First-principles data

Formula & Symmetry & System & Method & Remark & Result \\
\hline
orthorhombic Al$_{2}$AsPO$_{8}$ & P222 & - & HSE06@PBE & - & calculated E$_{g}$^dir 5.483 eV \\
monoclinic IrCo$_{2}$Pt & C2/m & -1% equibiaxial strain in (001) & DFT (PBEsol) & - & DOS within ~0.2 eV of E$_{F}$ 1.298 states/eV per atom; average electron speed at the Fermi level 3.128 10⁵ m/s; DOS spin polarization near E$_{F}$ -22.77 %; largest local spin magnetic moment μ$_{spin}$ 1.683 Bohr magnetons; elastic strain energy 3.991 meV atom⁻¹; direction-averaged in-plane stress σ$_{ip}$ (positive for tension) -4.864 GPa \\
delta′-LiAl$_{3}$ & - & - & PET-OMat-S (machine-learned potential) & - & volume per atom 16 A^3/atom \\
orthorhombic ZrNbTi$_{2}$O$_{8}$ & C222 & ε$_{biax}$ = +2.4% in the (010) plane, all other strains zero & DFT-LDA & doubtful & largest local spin magnetic moment μ$_{spin}$ 0.002 Bohr magnetons \\